Crystal, System, Method, Remark, "ΔG of adsorption at 200 °C and a pressure of 10 Pa, harmonic adsorbate model [eV]", "ΔG of adsorption at 300 °C and a pressure of 10 Pa, harmonic adsorbate model [eV]", "ΔG of adsorption at 400 °C and a pressure of 10 Pa, harmonic adsorbate model [eV]"
Si₂Cl₆ on the Si-terminated (111) surface of CoSi₂, -, r2SCAN+rVV10//rev-vdW-DF2, the same calculation in rev-vdW-DF2 missed its lab check on binding energies, 0.81, 1.07, 1.32
Al(CH₃)₂F adsorbed on the Al/Ir termination of IrAl(110), -, rev-vdW-DF2, this method missed its lab check on binding energies, -0.59, -0.30, -0.01
RuO₄_ads on ruthenium (101̄1), -, optB88-vdW//rev-vdW-DF2, "the same calculation in rev-vdW-DF2 missed its lab check on binding energies; some starts fell apart, so it may be short-lived", -4.93, -4.67, -4.42
CH₃Cl_ads on cobalt (0001), -, rev-vdW-DF2, this method missed its lab check on binding energies, 0.61, 0.82, 1.02
CFCOH_ads on copper (111), -, RPBE//rev-vdW-DF2, the same calculation in rev-vdW-DF2 missed its lab check on binding energies, -0.45, -0.17, 0.11
SiH₂Cl₂ adsorbed on the Ni/Si termination of NiSi(111), -, r2SCAN+rVV10//rev-vdW-DF2, the same calculation in rev-vdW-DF2 missed its lab check on binding energies, 0.74, 0.96, 1.19
"CH₃ adsorbed on the TiSi₂ (131) facet terminated by silicon and titanium (C54 structure, a axis shortest, c axis longest)", -, optB88-vdW//rev-vdW-DF2, the same calculation in rev-vdW-DF2 missed its lab check on binding energies, -1.03, -0.79, -0.55
Hacac adsorbed on Si-terminated IrSi(011) (axes b < a < c), Hacac: acetylacetone (enol), optB88-vdW//rev-vdW-DF2, the same calculation in rev-vdW-DF2 missed its lab check on binding energies, -0.20, 0.10, 0.41
AlF₃_ads on molybdenum (321), -, rev-vdW-DF2, this method missed its lab check on binding energies, -1.41, -1.17, -0.92
Al(CH₃)F₂_ads on rhodium (211), -, r2SCAN+rVV10//rev-vdW-DF2, "the same calculation in rev-vdW-DF2 missed its lab check on binding energies; some starts fell apart, so it may be short-lived; the slab's lower magnetic state isn't used", -1.02, -0.77, -0.52
MoBr₄ on the Si-terminated (110) surface of Mo₃Si, -, RPBE//rev-vdW-DF2, the same calculation in rev-vdW-DF2 missed its lab check on binding energies, -0.24, 0.06, 0.35
SiH₄_ads on nickel (111), -, r2SCAN+rVV10//rev-vdW-DF2, "the same calculation in rev-vdW-DF2 missed its lab check on binding energies; some starts fell apart, so it may be short-lived", -1.19, -0.98, -0.77
"surface-bound Si₃H₈ on (210)-oriented TiSi (silicon termination, axial lengths b < c < a)", -, RPBE//rev-vdW-DF2, the same calculation in rev-vdW-DF2 missed its lab check on binding energies; an adsorbate has partly split, 0.58, 0.90, 1.21
WF₃_ads on tungsten (110), -, r2SCAN+rVV10//rev-vdW-DF2, the same calculation in rev-vdW-DF2 missed its lab check on binding energies, -4.16, -3.88, -3.59
AlH₂(CH₃) on the Al-terminated (100) surface of RuAl, -, RPBE//rev-vdW-DF2, the same calculation in rev-vdW-DF2 missed its lab check on binding energies, -0.53, -0.26, 0.01
Al(EtCp)Cl2 adsorbed on Al/Ni-terminated NiAl(110), -, rev-vdW-DF2, this method missed its lab check on binding energies, -0.40, -0.12, 0.14
MoOBr₃ adsorbed on the Si-terminated (101̄1) surface of hexagonal MoSi₂, -, r2SCAN+rVV10//rev-vdW-DF2, "the same calculation in rev-vdW-DF2 missed its lab check on binding energies; the surface itself rearranges; some starts fell apart, so it may be short-lived", -2.07, -1.76, -1.45
HF adsorbed on Si-terminated NiSi2(111), -, RPBE//rev-vdW-DF2, the same calculation in rev-vdW-DF2 missed its lab check on binding energies, 0.85, 1.04, 1.22
C₂H₂_ads on platinum (111), -, RPBE//rev-vdW-DF2, the same calculation in rev-vdW-DF2 missed its lab check on binding energies, -0.63, -0.37, -0.11
CO(ads) on β-Mo₂N(001) (Mo/N-term.), -, RPBE//rev-vdW-DF2, the same calculation in rev-vdW-DF2 missed its lab check on binding energies, -0.20, 0.04, 0.28
TiF₃ adsorbed on the N/Ti termination of TiN(100), -, optB88-vdW//rev-vdW-DF2, the same calculation in rev-vdW-DF2 missed its lab check on binding energies, -1.39, -1.11, -0.83
CH₃F on the Si-terminated PtSi(011) surface (axes b < a < c), -, optB88-vdW//rev-vdW-DF2, the same calculation in rev-vdW-DF2 missed its lab check on binding energies, 0.70, 0.88, 1.06
Cu(hfac)(vtms) adsorbed on Al-terminated θ-CuAl2(001), "hfac: hexafluoroacetylacetonate, vtms: vinyltrimethylsilane, SiC5H12", optB88-vdW//rev-vdW-DF2, the same calculation in rev-vdW-DF2 missed its lab check on binding energies, -2.17, -1.85, -1.54
WOI2 adsorbed on Si-terminated tetragonal WSi2(112), -, optB88-vdW//rev-vdW-DF2, "the same calculation in rev-vdW-DF2 missed its lab check on binding energies; the surface itself rearranges; some starts fell apart, so it may be short-lived", -3.06, -2.74, -2.43